Formula  Symmetry  Case  Functional  Result
barium magnesium oxide (BaMgO$_{2}$)  #152  -  DFT (r2SCAN)  shear modulus G 43 GPa; Young modulus 110 GPa
orthorhombic Ba$_{2}$SiO$_{4}$  -  temperature: 300  hybrid DFT (HSE06)  phonon thermal conductivity κ$_{ph}$ at 300 K in the best heat-conducting direction, calculated with HSE06 0.97 W/(m K); mean lattice contribution to the thermal conductivity at 300 K with all elements monoisotopic (Boltzmann equation, HSE06) 0.89 W/(m K); relative weight of the four-phonon channel in the scattering of phonons that carry heat, from HSE06-based Boltzmann transport at 300 K 25.8 %; κ-weighted median phonon MFP (HSE06, BTE, 300 K) 2.3 nm; lattice thermal conductivity along the a axis at 300 K from the Boltzmann transport equation with HSE06 0.97 W/(m K); lattice contribution to the thermal conductivity along b at 300 K (Boltzmann transport, HSE06 hybrid functional) 0.93 W/(m K)
lutetium scandium silver antimonide (LuSc$_{5}$Ag$_{6}$Sb$_{8}$)  #160  NSP calculation  r2SCAN+rVV10  density ρ 6.98 g cm⁻³; cohesive energy per atom 3.92 eV/atom; DOS at E$_{F}$ 0.127 per eV per atom
Ge$_{3}$SbO$_{8}$  #71  -  r2SCAN, from the Fermi surface  mean free-carrier plasma frequency ω$_{pl}$ 2.99 eV
gadolinium copper titanium oxide (Gd$_{2}$CuTiO$_{6}$)  #14  -  r2SCAN+U  shear modulus G 80 GPa; Young modulus 207 GPa
BeSi$_{3}$H$_{6}$  #2  -  r2SCAN with independent particles and HSE06's gap, at 589 nm  Δn at 589 nm (for hν < direct E$_{g}$) 0.547; refractive index at 589 nm (for photon energies below the direct gap) 2.04
Ta2NbB2  Cmmm  (101) surface  DFT (r2SCAN)  γ$_{surf}$ 2.94 J m-2
TaMo  Cmmm  -  DFT (r2SCAN)  net magnetic moment μ 0.00 μ_B/atom